formula & space group & system & theory & result \\
\hline
Hf₃Nb₅N₈ & Pmm2 & N-site O (O_N) (site 2 of 4), 1 in 16 & GGA-PBEsol & ΔE_sub -1.06 eV \\
α-quartz BeF₂ & - & (0001)-oriented surface, 5.3 Å film & r²SCAN & distance between the top and bottom atomic planes of the slab 4.216 Å \\
scheelite ZrGeO₄ & - & (0 0 1)-oriented surface, 8.0 Å film & optB88-vdW & IP 7.56 eV \\
B₅N₂P₂As & Cm & neutral As-site vacancy (V_As), 40-atom cell, from the pure elements & GGA-PBE & E_f 2.61 eV \\